Calculated properties

r²SCAN+U predicts that NaV(HPO4)(PO4) (space group Pc) has a calculated smallest direct band-gap energy Eg,dir of 1.21 eV.
HSE06 gives cubic V2NbO7 (space group Pa-3, no. 205) a calculated smallest direct band-gap energy Eg,dir of 0.28 eV.